DFT results

Q: What does HSE06 give for a vacancy of O next to a vacancy of O in HfZrO4 [Pc] (polar orthorhombic phase, Hf and Zr in alternate (001) planes, charge -1, spin 1/2, on the O site with 2 Hf and 2 Zr at a mean 2.19 Å and the O site with 2 Hf and 2 Zr at a mean 2.19 Å, about C1 symmetry, nucleus: O with 2 Hf at 2.04 to 2.13 Å and 1 Zr at 2.16 Å, 3.22 Å from the atom with the most spin) (remark: this charge is never the stable one)?
A: The ¹⁷O A-tensor eigenvalue of smallest magnitude is -6.06 MHz, the intermediate-magnitude principal value of the ¹⁷O hyperfine tensor is -6.28 MHz, the ¹⁷O A-tensor eigenvalue of largest magnitude is -11.7 MHz and the core spin-polarisation contribution to A_iso(¹⁷O) is 1.21 MHz.

Task: estimate the r2SCAN result for an In atom (bonded to 5 O; 2.47 Å from the defect) at an O vacancy (charge +2; the missing O was bonded to 3 In; nearest metals In at 2.3 Å, In at 2.4 Å, In at 2.5 Å, In at 2.8 Å and Ga at 3.7 Å) in amorphous In-Ga mixed oxide with a molar In-to-Ga ratio of 3:1 (remark: such values missed their lab check, which had only other elements; a learned potential made the glass).
Answer: ¹¹⁵In C_Q 193 MHz and EFG asymmetry parameter η 0.22

Q: What does r2SCAN+rVV10//rev-vdW-DF2 give for decomposition of adsorbed COOH to adsorbed CO and adsorbed OH on the Ir(211) surface (remark: not checked against measurements)?
A: The ΔE_rxn (species adsorbed separately) is -1.12 eV.

Task: estimate the a collision-limit estimate on r2SCAN-D4//PBE0-D3(BJ) result for the gas-phase reaction Sb(NH2)3 → Sb(NH2)2 + NH2 (remark: not checked against measurements).
Answer: log10(k∞,max/s⁻¹) at 200 °C -11.4, log10(k∞,max/s⁻¹) at 300 °C -6.2 and log10(k∞,max/s⁻¹) at 400 °C -2.6

Task: estimate the transition-state theory on rev-vdW-DF2//r2SCAN+rVV10 result for the etch step (*O)3GeF + HCl(g) → (*O)2GeClF + *OH (HCl breaking the Ge-O back bond; Ge in place of the reacting Si atom) on α-cristobalite SiO2(101) with 4.9 single silanols per nm² (1.63 nm² cell) (remark: r2SCAN+rVV10 missed its lab check on barriers).
Answer: log10(r/s⁻¹) for barrier crossing per vacant site from the gas at 1 Torr and 25 °C -7.2, log10(r/s⁻¹) for barrier crossing per vacant site from the gas at 1 Torr and 250 °C -3.0, log10(r/s⁻¹) for barrier crossing per vacant site from the gas at 1 Torr and 600 °C -0.8, common logarithm of the rate coefficient in s⁻¹ for crossing the barrier from the adsorbed state at 25 °C -1.5 and common logarithm of the rate coefficient in s⁻¹ for crossing the barrier from the adsorbed state at 250 °C 4.0

Q: What does r2SCAN ΔSCF on r2SCAN+rVV10 geometries give for a C atom (in CH3N; bonded to 3 H and N) of the adsorbed product of the step NMe2* → NMe* + CH3* (earlier: NMe2 is adsorbed alone) on pristine molybdenum (110) substrate (coverage = 0.89/nm2) (remark: its lab check passed, but had no case like this; the product may have lower forms)?
A: The Fermi-referenced C 1s XPS binding energy calibrated to a single measured peak is 285.27 eV.

Q: What does HSE06 on r2SCAN+rVV10 geometries give for t-phase (P42/nmc) ZrO2 with Si dopants on 6.25% of cation sites filling adjacent cation planes in turn, planes normal to b in the polar phase (σ = 0, Zr30Si2O64 supercell) (remark: the same calculation in r2SCAN+rVV10 missed its lab check)?
A: The energy above the polar orthorhombic phase (Pca2_1) is -77.4 meV per formula unit.

Q: What does transition-state theory on r2SCAN+rVV10 give for HfCl4 adsorbed on amorphous WO3 with 4.1 OH per nm² (a model of tungsten's native oxide) (1.46 nm² cell, gas at 10 Pa) (remark: not checked against measurements; one patch of a glass that a learned potential made)?
A: The log10 of the equilibrium site occupancy (fraction of sites) by the intact molecule at 250 °C, neglecting reactions is -1.7.

Task: estimate the PBEsol result for the band of the N-H stretch of NH bonded to Al and Hf (one mode per cell) at the reacting site after the step N-H* + Hf(NMe2)4 → N-Hf(NMe2)3* + HNMe2 on (10-10) surface of AlN with one NH2 group bonded to each outermost aluminum and one hydrogen atom to each outermost nitrogen (cell area 0.9 nm²) (remark: the product may have lower forms).
Answer: harmonic frequency ω 3305 cm^-1

Task: estimate the r2SCAN ΔSCF on r2SCAN+rVV10 geometries result for a C atom (in C2H6N; bonded to 3 H and N; one of 2 alike) of reacted SiMe2(NMe2)2 (split into C4H12NSi (on Ge and Si) and C2H6N (on Si)) on clean p(2×2)-reconstructed Si0.5Ge0.5(100) surface with asymmetric dimers (coverage = 0.82/nm2) (remark: its lab check passed, but had no case like this; one random arrangement of the alloy; other products may be lower).
Answer: C 1s BE (vs. E_vac of the adsorbate-free surface, one-point calibration to experiment) 290.36 eV

Q: What does ωB97X-D3(BJ) give for gaseous InCl2(dmp) (name: dichloro(3-dimethylaminopropyl)indium)?
A: The zero-point energy correction is 4.693 eV.

Q: What does r2SCAN+rVV10 give for the reaction Ge-H* + Ge2H6 → Ge-GeH2(GeH3)* + H2 on Ge(100)-(2×1) with two H per dimer, one on each dimer atom (1.28 nm² supercell) (remark: not checked against measurements)?
A: The final-state energy with products adsorbed, relative to reactants at infinite separation is -0.63 eV, the ΔE_rxn (separated reactants → separated products) is -0.61 eV and the by-product desorption energy is 0.02 eV.

Q: What does r2SCAN give for H interstitial in amorphous In-Ga-Zn-O (In:Ga:Zn = 1:1:2) (q = +1, O–H group with O–Zn = 2.13 Å, O–In = 2.17, 2.39 Å, H···O = 1.58 Å to the next O) (remark: a learned potential made the glass; this method's wavenumbers just missed their lab check)?
A: The O-H stretching mode frequency (harmonic) is 2694 cm^-1, the R_O-H is 1.019 Å and the Bader charge on H is 0.62 e.

Task: estimate the r2SCAN+rVV10 result for adsorbed CF3 on bare W(110) (0.88 intact molecules per nm²) (remark: at best metastable, as a reacted form is lower in r2SCAN+rVV10).
Answer: shortest F-W bond length between adsorbate and surface 2.35 Å, shortest C-W bond length between adsorbate and surface 2.21 Å and maximum adsorption-induced C–F bond length change 0.127 Å

Q: What does r2SCAN give for interstitial Al in Zr3Al [Pm-3m] (remark: this method missed its lab check on diffusion in compounds)?
A: The migration barrier is 0.13 eV and the activation energy for diffusion (formation + migration), stoichiometric crystal at 300 °C is 3.97 eV.

Q: What does scalar-relativistic MP2 give for the Na + Ca system (two neutral atoms in free space) (lowest state identified, spin-unrestricted SCF) (remark: unlike r2SCAN's)?
A: The net number of unpaired electrons at 0.45 Å is 3 and the net number of unpaired electrons at 0.7 Å is 1.

Q: What does transition-state theory on r2SCAN+rVV10 give for the reaction SiH2* → SiH* + H* (further dissociation; following SiH4 → SiH3* + H* and then SiH3* → SiH2* + H*; the grafted Si is bonded to three Ru of the surface) on clean ruthenium (0001) surface (1.01 nm² surface cell) (remark: not checked against measurements; a ligand had already left the adsorbed group, unlike in the equation; the saddle may be that of another motion; the starting fragment isn't quite the equation's)?
A: The log10(k/s⁻¹) at 100 °C is 6.0, the log10(k/s⁻¹) at 200 °C is 7.5, the log10(k/s⁻¹) at 300 °C is 8.5 and the log10(k/s⁻¹) at 400 °C is 9.2.

Q: What does LAK on r2SCAN geometries give for a Zn atom (bonded to 4 O; 3.98 Å from the defect) at an O vacancy (charge +2; the missing O was bonded to 4 Zn; nearest metals Zn at 2.3 Å, Zn at 2.7 Å, Zn at 2.8 Å, Zn at 3.4 Å and Zn at 3.7 Å) in amorphous Ga-Zn mixed oxide with a molar Ga-to-Zn ratio of 1:5 (remark: such values missed their lab check; a learned potential made the glass)?
A: The C_Q (e²qQ/h) of ⁶⁷Zn is 29.0 MHz.

Task: estimate the rev-vdW-DF2 result for *C2H5 → *C2H4 + *H on theta-CuAl2(001) (Al-terminated) (remark: this method missed its lab check).
Answer: activation energy from the adsorbed reactant 1.27 eV

Q: What does r2SCAN give for H in an interstitial position neighboring an O vacancy (H_i–V_O) in monoclinic zirconia (q = +1, 3-fold coordinated O site, host O–Zr bond lengths 2.05–2.16 Å) (remark: the H fills the vacancy)?
A: The q_Bader(O) for one atom 4.2 Å from the defect center is -1.35 e and the q_Bader(O) for one atom 4.3 Å from the defect center is -1.35 e.

Task: estimate the ωB97M-V/SMD//B3LYP-D4 result for the aqueous cleavage of the Si-Si bond of Si(SiH3)F2-SiH3 (a cluster model of silicon) by HF (1 further explicit water, etchant at 1 mol/L, direct path with no adduct) (remark: this method missed its lab check).
Answer: in vacuo electronic energy contribution to the free energy of activation at 25 °C 162.3 kJ mol⁻¹, continuum solvation contribution to the Gibbs energy of activation at 25 °C -96.2 kJ mol⁻¹, ZPE contribution to ΔG‡ at 25 °C 5.7 kJ mol⁻¹, thermal enthalpy contribution to the Gibbs free energy of activation at 25 °C 0.9 kJ mol⁻¹ and entropic contribution (−TΔS‡) to the Gibbs free energy of activation at 25 °C 41.3 kJ mol⁻¹

Q: What does LAK ΔSCF on r2SCAN geometries give for an O atom (of a hydroxyl; neighbours In at 2.13 Å (which has 4 O), In at 2.25 Å (6 O), In at 2.40 Å (6 O); H at 0.978 Å; 0.98 Å from the defect) at an O vacancy holding two H (charge +2; as one H on metal and a hydroxyl; the missing O was bonded to 2 In and 2 Zn; nearest metals In at 1.9 Å, In at 2.1 Å, Zn at 2.4 Å, Zn at 3.1 Å and Ga at 3.6 Å) in amorphous InGaZnO4 of low density (5.53 g/cm³) (remark: a learned potential made the glass; without the cell's charged background, about 0.2 eV higher per unit of positive charge)?
A: The ΔBE(O 1s) relative to the O mean in the defect-free film is 1.88 eV.

Task: estimate the RPBE//r2SCAN+rVV10 result for the reaction Al* + 3 F* + 2 C2H6(g) → Al vacancy + AlF(C2H5)2(g) + 2 HF(g) at a top Al atom (originally bonded to 3 F and 3 O) on fluorinated α-Al2O3 (0001) surface with an F coverage of 10.2 nm⁻² (1.37 nm² supercell with the surface rebuilt) (remark: r2SCAN+rVV10 missed its lab check on which materials etch; the starting site has a lower form; the surface has many rebuilt forms, and lower ones may exist).
Answer: energy of the overall reaction per atom removed 6.64 eV

Task: estimate the r2SCAN+rVV10 result for Sc-substituted GaN in the rocksalt structure (Sc cation-site fraction 25%) (σ = 0, single SQS configuration, Ga36Sc12N48) (remark: this method missed its lab check).
Answer: energy referenced to the wurtzite polymorph 455.5 meV per formula unit

Q: What does PBEsol ΔSCF on r2SCAN+rVV10 geometries give for a surface Ru atom (bonded to 6 O; 1.1 Å below the surface's top heavy atom; one of 6 alike) of bare (110) face of RuO2 (remark: its calibration, in a metal, may not carry over)?
A: The Fermi-referenced Ru 3d5/2 XPS binding energy calibrated to a single measured peak is 281.00 eV.

Task: estimate the PBEsol on r2SCAN geometries result for the (0001) I3 (T2) stacking fault in zinc sulfide [P63mc, no. 186].
Answer: fault-induced potential step ΔV (electron potential energy), crossing towards the cation face -0.016 eV

Q: What does LC-ωPBE-D3(BJ)/SMD//B3LYP-D4 give for the aqueous cleavage of the Si-N bond of Si(OSi(OH)3)(OH)2-NHSiH3 (a cluster model of nitride with silica on it) by F⁻ (associative pathway, 3 additional explicit waters, etchant concentration 1 mol/L) (remark: this method missed its lab check)?
A: The ΔG of the reactant complex vs. separated reactants (25 °C) is 5.7 kJ mol⁻¹, the Gibbs free energy of the first transition state (Si-F bond formation) relative to the separated reactants at 25 °C is 38.1 kJ mol⁻¹, the free-energy difference at 25 °C (first intermediate, an adduct, minus separated reactants) is 26.5 kJ mol⁻¹, the ΔG(TS2, 2 H transfers) vs. separated reactants at 25 °C is 60.6 kJ mol⁻¹, the free energy of intermediate 2 (an adduct) with respect to the isolated reactants at 25 °C is 31.8 kJ mol⁻¹ and the G_rel of the 3rd TS (Si-N bond-breaking step, T = 25 °C, zero at isolated reactants) is 45.1 kJ mol⁻¹.

Task: estimate the r2SCAN+rVV10 result for a free-standing (100) film of 6 cation layers cut from monoclinic (P21/c) HfO2 (with 2 HF taken up on each face per 27 Å² cell) (remark: not checked against measurements).
Answer: interlayer spacing between cation layers 1 and 2 (numbered from the surface, averaged over both faces) 2.247 Å, interlayer spacing between cation layers 2 and 3 (numbered from the surface, averaged over both faces) 2.782 Å and interlayer spacing between cation layers 3 and 4 (numbered from the surface, averaged over both faces) 2.242 Å

Q: What does harmonic transition-state theory on optB88-vdW//rev-vdW-DF2 give for the elementary step cyclo[CCHCH2CHCHCHCHCH]* → cyclo[CCCH2CHCHCHCHCH]* + H* over Si-terminated IrSi(011) (lattice parameters b < a < c) (remark: the same calculation in rev-vdW-DF2 missed its lab check on barriers)?
A: The log10 of the forward rate constant in s⁻¹ at 200 °C is 6.8, the log10 of the forward rate constant in s⁻¹ at 300 °C is 8.2, the log10 of the forward rate constant in s⁻¹ at 400 °C is 9.2 and the log10 of the reverse rate constant in s⁻¹ at 300 °C, per site at unit coverages is 5.9.

Q: What does r2SCAN-D4//ωB97X-D3(BJ) give for the gas-phase dissociative ionization e⁻ + SiEtCl2 → SiCl2⁺ + C2H5 + 2 e⁻ (remark: not checked against measurements)?
A: The thermochemical threshold at 0 K is 11.28 eV.

Task: estimate the PBE0-D3(BJ) result for the gas-phase reaction MoI2 → MoI + I.
Answer: bond strength as the dissociation enthalpy at T = 298 K 246.8 kJ mol⁻¹ and ΔS(298 K, 1 bar) for the reaction 109 J/(mol K)

Task: estimate the rev-vdW-DF2 result for the surface reaction CH2NH(ad) → CH2(ad) + NH(ad) on Si-terminated MoSi2(10-11) (hexagonal phase) (remark: not checked against measurements).
Answer: ΔE_rxn (species adsorbed separately) -0.55 eV